orthorhombic Zr7NbNi in Fmm2, orthorhombic / r²SCAN+rVV10 (remark: doubtful: it includes the strain energy of another functional's geometry) / alloy formation enthalpy from the I4/mmm parent compounds Zr8Ni and Nb8Ni 47.66 meV per atom